Computed values

## Ti2Mn2Rh2GaAl (P-4m2), neutral Ti vacancy (site 1 of 2), 32-atom cell, from the pure elements
DFT (PBEsol) results
E_f: 2.43 eV

## tetragonal La2Ni3P4 (P-4m2), neutral phosphorus-site vacancy (3-fold site), relative to the pure elements, supercell of 36 atoms
PET-OMat-S (machine-learned potential) results
E_f: 1.93 eV

## hexagonal CaVB4 (P6/mmm), neutral boron-site vacancy, relative to the pure elements, supercell of 24 atoms
revTPSS results
remark: doubtful: it includes the strain energy of another functional's geometry
E_f: 3.03 eV

## Ga4Al2As5Sb (P1), neutral As vacancy (site 1 of 5), 24-atom cell, from the pure elements
DFT (r2SCAN) results
E_f: 3.20 eV

## HfPt4Se10 (P-3m1), neutral Se vacancy (site 2 of 5), 45-atom cell, from the pure elements
mBEEF results
remark: doubtful: it includes the strain energy of another functional's geometry
E_f: 1.64 eV

## tetragonal EuAu2Ge2 (I4/mmm), neutral germanium-site vacancy, relative to the pure elements, supercell of 25 atoms
PET-OMat-S (machine-learned potential) results
E_f: 0.76 eV

## Ta3WMo2N4 (P4mm), neutral W-on-Mo antisite (14-fold site), 40-atom cell, from the pure elements
PET-OMAD-S (machine-learned potential) results
E_f: 0.35 eV

## MoSiC2 (R3m), neutral C vacancy (next to 3 Mo and 1 Si), 32-atom cell, from the pure elements
TM results
remark: doubtful: it includes the strain energy of another functional's geometry
E_f: 0.80 eV

## monoclinic NaTlS3 (Cm), neutral sodium-site vacancy, relative to the pure elements, supercell of 30 atoms
PET-OMat-S (machine-learned potential) results
E_f: 2.02 eV

## PtNi5Al6 (Cmmm), neutral C interstitial, 36-atom cell, from the pure elements
r2SCAN+rVV10 results
E_f: 2.82 eV

## rhombohedral HfZr3NbN5 (R3m), neutral zirconium-site vacancy (site 1 of 3), relative to the pure elements, supercell of 30 atoms
r2SCAN+D3(BJ)-ATM results
E_f: 2.27 eV

## tetragonal ScZrTi2P2 (I4mm), neutral titanium self-interstitial, relative to the pure elements, supercell of 30 atoms
hybrid DFT (HSE06) results
remark: doubtful: it includes the strain energy of another functional's geometry
E_f: 5.86 eV

## rhombohedral Mg4Pt2Ag (R-3m), neutral silver-site vacancy, relative to the pure elements, supercell of 28 atoms
hybrid DFT (HSE06) results
remark: doubtful: it includes the strain energy of another functional's geometry
E_f: 0.68 eV

## orthorhombic NaPdPS4 (Fmmm), neutral sulfur-site vacancy, relative to the pure elements, supercell of 28 atoms
MACE-MPA-0 (machine-learned potential) results
E_f: 1.72 eV

## monoclinic Se2S (P21), neutral antisite sulfur on the selenium sublattice (site 1 of 2), S-rich case, periodic cell with 48 atoms
HSE06+D3(BJ) results
remark: doubtful: it includes the strain energy of another functional's geometry
E_f: -0.10 eV

## monoclinic In3Al4As7 (Cm), neutral arsenic-site vacancy (site 4 of 7), relative to the pure elements, supercell of 42 atoms
r2SCAN+rVV10 results
E_f: 3.98 eV

## cubic Ti6Rh7Al16 (Fm-3m), neutral antisite aluminum on the rhodium sublattice (site 1 of 2), relative to the pure elements, supercell of 29 atoms
DFT (PBEsol) results
E_f: 2.94 eV

## tetragonal In9Sn2Bi (P4/mmm), neutral indium-site vacancy (site 1 of 4), relative to the pure elements, supercell of 24 atoms
r2SCAN+D3(BJ)-ATM results
E_f: 0.33 eV

## monoclinic PbCd3Se2Te2 (Pm), neutral antisite tellurium on the cadmium sublattice (site 3 of 3), relative to the pure elements, supercell of 32 atoms
hybrid DFT (HSE06) results
E_f: 2.31 eV

## orthorhombic Sc5Si2Te (Fmmm), neutral antisite silicon on the tellurium sublattice, relative to the pure elements, supercell of 32 atoms
SCAN results
remark: doubtful: it includes the strain energy of another functional's geometry
E_f: 0.67 eV

## monoclinic In8PAs7 (Pm), neutral antisite phosphorus on the arsenic sublattice (site 2 of 7), relative to the pure elements, supercell of 32 atoms
PBEsol+D3 results
remark: doubtful: it includes the strain energy of another functional's geometry
E_f: 0.09 eV

## trigonal Al6P2AsSb3 (P3m1), neutral aluminum-site vacancy (next to 3 P and 1 Sb), relative to the pure elements, supercell of 48 atoms
vdW-DF3-opt2 results
remark: doubtful: it includes the strain energy of another functional's geometry
E_f: 3.14 eV

## Hg4S3Se (P3m1), neutral Hg interstitial, 48-atom cell, from the pure elements
hybrid DFT (HSE06) results
remark: doubtful: it includes the strain energy of another functional's geometry
E_f: 1.74 eV

## trigonal MgCdSe2 (P3m1), neutral cadmium-site vacancy (site 1 of 3), relative to the pure elements, supercell of 48 atoms
DFT-LDA results
remark: doubtful: it includes the strain energy of another functional's geometry
E_f: 3.66 eV